First-principles data

Zn3GaAlO6 (R3m) by PBEsol => C$_{13}$ 111.3 GPa, C$_{33}$ 298.6 GPa, C$_{44}$ 48.37 GPa, Poisson's ratio (Hill) 0.369, v$_L$ (polycrystal) 6.651 km s⁻¹, shear sound speed (polycrystalline) 3.031 km s⁻¹
tetragonal Be1 Li2 Si1 Te4 (I$\bar{4}$, tetragonal) by HISS => C$_{13}$ 30.13 GPa, C$_{33}$ 48.05 GPa, C$_{44}$ 26.45 GPa, Poisson's ratio (Hill) 0.286, v$_L$ (polycrystal) 3.685 km s⁻¹, shear sound speed (polycrystalline) 2.018 km s⁻¹
rhombohedral ordered Mg$_{0.5}$Hg$_{0.5}$O (R$\bar{3}$m, rhombohedral) by PBEsol => C$_{13}$ 58.33 GPa, C$_{33}$ 414.5 GPa, C$_{44}$ 3.87 GPa, Poisson's ratio (Hill) 0.377
tetragonal O1 P1 Sc1 Zn1 (P4/nmm, tetragonal) by PBEsol => C$_{13}$ 46.62 GPa, C$_{33}$ 148.4 GPa, C$_{44}$ 5.81 GPa, Poisson's ratio (Hill) 0.370
trigonal Ni1 O6 S1 Sr1 (P312, trigonal) by LDA => C$_{13}$ 78.04 GPa, C$_{33}$ 187.6 GPa, C$_{44}$ 56.70 GPa, Poisson's ratio (Hill) 0.293, v$_L$ (polycrystal) 7.107 km s⁻¹, shear sound speed (polycrystalline) 3.845 km s⁻¹
tetragonal Fe1 Rh4 (I4/m, tetragonal) by PBEsol (remark: not the ground state) => C$_{13}$ 195.2 GPa, C$_{33}$ 369.4 GPa, C$_{44}$ 180.9 GPa, maximum local spin moment 2.771 μB, Poisson's ratio (Hill) 0.270, v$_L$ (polycrystal) 6.125 km s⁻¹
CaLaS2 (R-3m) by PBEsol => C$_{13}$ 55.70 GPa, C$_{33}$ 108.4 GPa, C$_{44}$ 59.82 GPa, isotropically averaged Drude plasma energy 4.096 eV, ab-plane unscreened plasma frequency 4.263 eV, unscreened plasma frequency along c 3.739 eV
BeInAlSe4 (I-4) by PBEsol => C$_{13}$ 32.16 GPa, C$_{33}$ 62.93 GPa, C$_{44}$ 35.46 GPa, Poisson's ratio (Hill) 0.247, v$_L$ (polycrystal) 4.048 km s⁻¹, shear sound speed (polycrystalline) 2.345 km s⁻¹
rhombohedral Cd2 Te7 Zn5 (R3m, rhombohedral) by PBEsol => C$_{13}$ 28.38 GPa, C$_{33}$ 90.31 GPa, C$_{44}$ 16.79 GPa, Poisson's ratio (Hill) 0.313, v$_L$ (polycrystal) 3.561 km s⁻¹, shear sound speed (polycrystalline) 1.859 km s⁻¹
Ba2SeH2 (P-3m1) by PBEsol => C$_{13}$ 23.65 GPa, C$_{33}$ 60.83 GPa, C$_{44}$ 20.83 GPa, Poisson's ratio (Hill) 0.266, v$_L$ (polycrystal) 3.625 km s⁻¹, shear sound speed (polycrystalline) 2.045 km s⁻¹
CdAl4As4S (R3m) by PBEsol => C$_{13}$ 39.77 GPa, C$_{33}$ 134.3 GPa, C$_{44}$ 29.39 GPa, Poisson's ratio (Hill) 0.289, v$_L$ (polycrystal) 5.410 km s⁻¹, shear sound speed (polycrystalline) 2.945 km s⁻¹
rhombohedral Br6 Li2 Sb1 Tl1 (R$\bar{3}$, rhombohedral) by PBEsol => C$_{13}$ 8.54 GPa, C$_{33}$ 21.36 GPa, C$_{44}$ 6.49 GPa, Poisson's ratio (Hill) 0.276, v$_L$ (polycrystal) 2.431 km s⁻¹, shear sound speed (polycrystalline) 1.352 km s⁻¹
tetragonal Bi2 Cu2 O2 S1 Se1 (P4mm, tetragonal) by HSE06+D3(BJ) => C$_{13}$ 72.99 GPa, C$_{33}$ 122.6 GPa, C$_{44}$ 50.39 GPa, Poisson's ratio (Hill) 0.295
Mg2Zn2SeTe3 (P-4m2) by LDA => C$_{13}$ 40.99 GPa, C$_{33}$ 67.47 GPa, C$_{44}$ 20.17 GPa, Poisson's ratio (Hill) 0.343, v$_L$ (polycrystal) 3.881 km s⁻¹, shear sound speed (polycrystalline) 1.899 km s⁻¹
tetragonal Cu1 Ru1 Zn2 (P4/mmm, tetragonal) by PBEsol => C$_{13}$ 162.9 GPa, C$_{33}$ 209.5 GPa, C$_{44}$ 128.5 GPa, isotropically averaged Drude plasma energy 4.871 eV, ab-plane unscreened plasma frequency 5.132 eV, unscreened plasma frequency along c 4.303 eV
ZrIr2Zn (P4/mmm) by HSE12s => C$_{13}$ 200.0 GPa, C$_{33}$ 297.6 GPa, C$_{44}$ 112.4 GPa, Poisson's ratio (Hill) 0.327, v$_L$ (polycrystal) 4.830 km s⁻¹, shear sound speed (polycrystalline) 2.451 km s⁻¹
Ag2CdGeCl6 (R3) by PBEsol => C$_{13}$ 41.82 GPa, C$_{33}$ 53.86 GPa, C$_{44}$ 9.97 GPa, Poisson's ratio (Hill) 0.411, v$_L$ (polycrystal) 3.734 km s⁻¹, shear sound speed (polycrystalline) 1.453 km s⁻¹
CuPd (P-6m2) by PBEsol => C$_{13}$ 126.6 GPa, C$_{33}$ 305.9 GPa, C$_{44}$ 48.58 GPa, Poisson's ratio (Hill) 0.345, v$_L$ (polycrystal) 5.015 km s⁻¹, shear sound speed (polycrystalline) 2.441 km s⁻¹
tetragonal Ca1 Co1 Sn1 (P4/nmm, tetragonal) by PBEsol => C$_{13}$ 37.18 GPa, C$_{33}$ 90.45 GPa, C$_{44}$ 20.54 GPa, maximum local spin moment 0.571 μB, Poisson's ratio (Hill) 0.279, v$_L$ (polycrystal) 4.146 km s⁻¹
tetragonal Al1 Cu2 Ta1 (P4/mmm, tetragonal) by PBEsol => C$_{13}$ 142.7 GPa, C$_{33}$ 201.3 GPa, C$_{44}$ 126.1 GPa, Poisson's ratio (Hill) 0.315, v$_L$ (polycrystal) 5.067 km s⁻¹, shear sound speed (polycrystalline) 2.633 km s⁻¹
tetragonal ordered BaZn$_{0.5}$Cd$_{0.5}$ (P4/mmm, tetragonal) by PBEsol => C$_{13}$ 15.81 GPa, C$_{33}$ 42.05 GPa, C$_{44}$ 19.83 GPa, isotropically averaged Drude plasma energy 4.737 eV, ab-plane unscreened plasma frequency 4.708 eV, unscreened plasma frequency along c 4.793 eV
hexagonal Fr1 Lu1 Te2 (P6$_3$/mmc, hexagonal) by PBEsol => C$_{13}$ 19.81 GPa, C$_{33}$ 61.70 GPa, C$_{44}$ 20.28 GPa, Poisson's ratio (Hill) 0.256, v$_L$ (polycrystal) 2.733 km s⁻¹, shear sound speed (polycrystalline) 1.566 km s⁻¹
Na2RaSiS4 (I-42m) by PBEsol => C$_{13}$ 22.44 GPa, C$_{33}$ 53.49 GPa, C$_{44}$ 15.12 GPa, Poisson's ratio (Hill) 0.315, v$_L$ (polycrystal) 3.980 km s⁻¹, shear sound speed (polycrystalline) 2.070 km s⁻¹
tetragonal Ir1 Ru1 W2 (I4/mmm, tetragonal) by PBEsol => C$_{13}$ 261.7 GPa, C$_{33}$ 534.9 GPa, C$_{44}$ 209.8 GPa, isotropically averaged Drude plasma energy 7.855 eV, ab-plane unscreened plasma frequency 8.337 eV, unscreened plasma frequency along c 6.788 eV
tetragonal Ag1 Ir1 Zn2 (I$\bar{4}$m2, tetragonal) by PBEsol => C$_{13}$ 145.3 GPa, C$_{33}$ 202.3 GPa, C$_{44}$ 28.53 GPa, isotropically averaged Drude plasma energy 5.548 eV, ab-plane unscreened plasma frequency 5.048 eV, unscreened plasma frequency along c 6.433 eV
hexagonal Cd1 Pt3 (P$\bar{6}$m2, hexagonal) by PBEsol => C$_{13}$ 172.7 GPa, C$_{33}$ 341.8 GPa, C$_{44}$ 41.96 GPa, isotropically averaged Drude plasma energy 6.316 eV, ab-plane unscreened plasma frequency 6.778 eV, unscreened plasma frequency along c 5.272 eV
tetragonal ordered Mg$_{0.5}$Zn$_{0.5}$La (P4/mmm, tetragonal) by vdW-DF2 => C$_{13}$ 28.82 GPa, C$_{33}$ 49.83 GPa, C$_{44}$ 29.32 GPa, Poisson's ratio (Hill) 0.269, v$_L$ (polycrystal) 3.577 km s⁻¹, shear sound speed (polycrystalline) 2.012 km s⁻¹
CsLiSe (P4/nmm) by PBEsol => C$_{13}$ 14.12 GPa, C$_{33}$ 28.65 GPa, C$_{44}$ 10.77 GPa, Poisson's ratio (Hill) 0.241, v$_L$ (polycrystal) 2.973 km s⁻¹, shear sound speed (polycrystalline) 1.736 km s⁻¹
KLaGeF6 (P3) by PBEsol => C$_{13}$ 28.35 GPa, C$_{33}$ 95.66 GPa, C$_{44}$ 18.75 GPa, Poisson's ratio (Hill) 0.290, v$_L$ (polycrystal) 3.991 km s⁻¹, shear sound speed (polycrystalline) 2.169 km s⁻¹
Ni2CuPb (I4/mmm) by PBEsol => C$_{13}$ 143.8 GPa, C$_{33}$ 175.9 GPa, C$_{44}$ 60.65 GPa, Poisson's ratio (Hill) 0.384, v$_L$ (polycrystal) 4.155 km s⁻¹, shear sound speed (polycrystalline) 1.806 km s⁻¹
rhombohedral Be1 Mg3 Se2 Te2 (R3m, rhombohedral) by PBEsol => C$_{13}$ 30.21 GPa, C$_{33}$ 86.36 GPa, C$_{44}$ 13.79 GPa, Poisson's ratio (Hill) 0.333, v$_L$ (polycrystal) 4.243 km s⁻¹, shear sound speed (polycrystalline) 2.121 km s⁻¹
tetragonal Ag1 Cu1 Sr2 (P4/mmm, tetragonal) by PBEsol => C$_{13}$ 22.78 GPa, C$_{33}$ 56.56 GPa, C$_{44}$ 18.62 GPa, isotropically averaged Drude plasma energy 5.400 eV, ab-plane unscreened plasma frequency 5.345 eV, unscreened plasma frequency along c 5.509 eV